Simulation summary

Mg4PdGa (space group I422, tetragonal) by rMS-RPBEl => volume per atom 19.7 A^3/atom